Calculated properties

Task: estimate the optB88-vdW//rev-vdW-DF2 result for cyclo[CH(O)CHCHCHCH]* + O* → cyclo[CCHCH(O)CHCH]* + OH* on Rh(100) (remark: the same calculation in rev-vdW-DF2 missed its lab check).
Answer: activation barrier from reactants adsorbed at infinite separation 1.52 eV

Q: What does rev-vdW-DF2 give for cyclo[C(CH2CH)CHCHCHCH]* + O* → cyclo[C(CH2C)CHCHCHCH]* + OH* on Ir(100) (remark: this method missed its lab check; a lower minimum lies just before the saddle)?
A: The activation barrier from reactants adsorbed at infinite separation is 0.46 eV.